Task: estimate the rev-vdW-DF2 result for AlI* on Cu(111).
Answer: d_min(Al–Cu), adsorbate Al to surface Cu 2.41 Å and r(Al–I) within the adsorbate 2.48 Å

Task: estimate the rev-vdW-DF2 result for AlH3(N(CH3)3) adsorbed on Al-terminated θ-CuAl2(001) precovered with 2.2 dmap per nm² (1.83 nm² cell, dmap: 1-dimethylamino-2-propoxide) (remark: the surface itself rearranges).
Answer: d_min(Al–Cu), adsorbate Al to surface Cu 2.67 Å, nearest-neighbor distance from adsorbate Al to surface Al 2.80 Å, d_min(H–Al), adsorbate H to surface Al 1.73 Å, r(Al–N) within the adsorbate 2.40 Å, longest carbon-nitrogen bond length in the adsorbate 1.48 Å and longest aluminum-hydrogen bond length in the adsorbate 1.76 Å